First-principles data

Within r²SCAN+rVV10 (on a learned potential's structures, which DFT didn't relax again where its forces were small, with any size correction from that potential's own relaxations), Li2MgCl4 [Fd-3m] (ion: Mg, by: vacancy, directions: 1) is found to have an E_m(V_Mg) along the lowest-barrier path of 0.50 eV.